Calculated properties

compound, space group, case, functional, result
ScAuZnAl, F-43m, "(110) slab, slab thickness = 4.5 Å", HSE, electronic density of states near the Fermi level (within about 0.2 eV) 0.675 states/eV per atom
Mn3Ir, Pm-3m, "(111) slab, slab thickness = 6.2 Å", r²SCAN, electronic density of states near the Fermi level (within about 0.2 eV) 0.757 states/eV per atom; spin polarisation near the Fermi level -38.37 %; highest spin moment of any atom 4.244 μB
Ta4Au, Fmmm, "(001) slab, slab thickness = 11.3 Å", GGA-PBEsol, electronic density of states near the Fermi level (within about 0.2 eV) 0.849 states/eV per atom
LaPtPdGa2, P4/nmm, "(100) surface, 8.6 Å film", GGA-PBEsol, electronic density of states near the Fermi level (within about 0.2 eV) 0.659 states/eV per atom